compound  space group  case  theory  remark  result
Heusler CuAuZn2  -  r2SCAN-optimized geometry  r2SCAN+SOC  the lattice has imaginary phonons at 295 K in one or more functionals  product of bulk resistivity and electron mean free path, ρ₀λ, for constant mean free path 8.23 ×10⁻¹⁶ Ω m²
S interstitial at the asymmetric 70° (10 -6 -4 1)/(8 -6 -2 -9) grain boundary in hcp Ru  -  number 55 of 76 candidate sites, most stable first, ranked by a machine-learned force field, solute areal density 0.99 nm⁻²  PBEsol + Landauer transport  the same calculation in r2SCAN missed its lab check on pure metals' clean boundaries  ΔRA relative to the clean boundary 0.121 fΩ m²; specific resistance 0.884 fΩ m²; mean electron reflection probability for incidence from the (10 -6 -4 1) grain 55.4 %; mean electron reflection probability for incidence from the (8 -6 -2 -9) grain 60.8 %; areal Landauer conductance 0.6578 ×10¹⁵ S/m²
amorphous In-Ga-Zn-O (In:Ga:Zn = 4:1:1)  -  Zn atom (bonded to 4 O; 3.04 Å from the defect) at an O vacancy (charge +2; the missing O was bonded to 3 In and 1 Ga; nearest metals In at 2.2 Å, Ga at 2.2 Å, In at 2.4 Å, In at 2.7 Å and Zn at 3.0 Å)  r²SCAN  such values missed their lab check; a learned potential made the glass; includes a lasting rearrangement of the glass  nuclear quadrupole coupling constant C_Q of ⁶⁷Zn 26.2 MHz; quadrupole asymmetry parameter η 0.89
gaseous bis(cyclopentadienyl)strontium (SrCp2)  -  C atom (bonded to H, 2 C and Sr; one of 10 alike), isolated molecule  HSE06 ΔSCF on r2SCAN+rVV10 geometries  its lab check passed, but lacked some of these elements  C 1s binding energy (referenced to the vacuum level, calibrated to one measured line) 289.53 eV; C 1s binding energy shift relative to C bonded to 4 H in gas-phase CH4 -1.31 eV
oxygen at a Σ = 27 (115)[1-10] symmetrical tilt boundary in an fcc copper bicrystal  -  one segregated atom for every 1.00 nm² of boundary  r²SCAN  not checked against measurements  FS segregation energy with the solute in its most stable site on either fracture surface, interstitial site in bulk Cu as zero (negative = bound) -2.30 eV
amorphous In-Ga-Zn-O (In:Ga:Zn = 1:3:6)  -  Zn atom (with a share of the trapped electrons; neighbours O at 1.95, 2.02 and 2.27 Å; nearest metal In at 2.60 Å; 3.53 Å from the defect) at interstitial H (charge -1; as a hydroxyl; nearest metals Zn at 2.4 Å, Zn at 2.5 Å, Zn at 2.6 Å, Ga at 2.6 Å and Zn at 3.0 Å)  LAK on r2SCAN geometries  such values missed their lab check; a learned potential made the glass; metals trap two of the electrons, and in HSE06 such forms are almost never as stable as charge +1; includes a lasting rearrangement of the glass; the sign means little, as η is near 1  nuclear quadrupole coupling constant C_Q of ⁶⁷Zn -25.0 MHz; quadrupole asymmetry parameter η 0.95
the reaction CH3OH* → CH3* + OH* on Mo(110) precovered with 10.7 F per nm²  -  1.12 nm² cell  harmonic transition-state theory on rev-vdW-DF2  this method missed its lab check on clean surfaces' barriers; the layer rearranges into a lower form than its reference; the layer has a lower arrangement that the search missed; counts from the reactant's rearranged layer; the top may be too high, as its layer is in a higher form than the reactant's  log10(k1/s⁻¹), forward step, T = 200 °C 2.5; log10(k1/s⁻¹), forward step, T = 300 °C 4.6; log10(k1/s⁻¹), forward step, T = 400 °C 6.1
monoclinic hafnium(IV) oxide  P2_1/c, monoclinic  interstitial Ta diffusion, path: the lowest for long-range travel along one line, charge +2  GGA-PBEsol  not checked against measurements  activation barrier for hopping 2.62 eV
an extra Cu atom in hydrogenated amorphous silicon nitride (SiN:H) with 20% H  -  charge 0, mean over cells' lowest sites  DD-PBE0 on r2SCAN geometries  not checked against measurements; the glass is a bond-switching model; the glass settled further in some cells; the guest binds to a flaw of the glass in some cells  solution energy (atomic Cu reference) -0.97 eV
pristine InP(110) after adsorption of 0.7 HCl/nm²  -  removal of one surface atom as InCl(g), A = 1.47 nm² per surface cell  RPBE//r2SCAN+rVV10  not checked against measurements; an upper bound  ΔE_rem (minimum over sites found, any ligands supplied by the surface) 1.57 eV
Co(C2H4)Cl/Co(0001)  -  -  RPBE//rev-vdW-DF2  the same calculation in rev-vdW-DF2 missed its lab check  formation energy w.r.t. Co(s) + CH4(g) + HCl(g) + H2(g) 1.96 eV
diamond-cubic germanium  Fd-3m, cubic  B–vacancy pair, at the measured lattice, charge 0, spin 1/2, about Cs symmetry, nucleus: Ge with 4 Ge at 2.45 to 2.48 Å, 5.95 Å from the atom with the most spin, mean of 2 alike  DD-PBE0 on HSE06 geometries  sensitive to the k-mesh  Voronoi spin population of the atom 0.026 electrons
zinc-blende boron nitride  -  Sb-on-B substitution, neutral charge state  r²SCAN  -  antimony–nitrogen distance for the 3 closest nitrogen neighbors 1.93 Å; force constant k of the Sb–N stretch (3 nearest N atoms) 24.5 eV/Å²; distance between Sb and its 4th closest N neighbour 2.00 Å; spring constant along the line from antimony to the 4th closest nitrogen atom 17.1 eV/Å²
an isolated pair of neutral Na and Co atoms  -  lowest electronic state found, relative to the separate atoms  scalar-relativistic r2SCAN  not checked against measurements; r2SCAN's free Co atom has a configuration that isn't the lowest in CCSD(T)  interaction energy at a separation of 1.4 Å 7.426 eV; interaction energy at a separation of 1.5 Å 4.629 eV; interaction energy at a separation of 1.6 Å 2.805 eV; interaction energy at a separation of 1.8 Å 0.692 eV; interaction energy at a separation of 2 Å -0.399 eV; interaction energy at a separation of 2.2 Å -0.964 eV
neutral Ne atom interacting with a neutral Y atom in vacuum  -  lowest potential curve found, separated-atom asymptote set to zero  scalar-relativistic MP2  not checked against measurements  interaction energy at a separation of 0.3 Å 3079.3 eV; interaction energy at a separation of 0.35 Å 2097.8 eV; interaction energy at a separation of 0.4 Å 1485.8 eV; interaction energy at a separation of 0.45 Å 1089.3 eV; interaction energy at a separation of 0.5 Å 818.9 eV; interaction energy at a separation of 0.6 Å 472.4 eV
adsorbate-free Ge(001)-(2×1)  -  reaction PH3(g) → PH2* + H* (dissociative adsorption; PH2 goes to the Ge atom and H to the Sn atom) at neighbouring atoms of two dimers in one row (bare Ge and bare Sn), lateral cell area of 2.56 nm²  RPBE//r2SCAN+rVV10  r2SCAN+rVV10 missed its lab check on barriers  forward reaction barrier from the adsorbed state 0.86 eV; transition state energy with respect to the isolated reactants 0.48 eV; reverse barrier 0.70 eV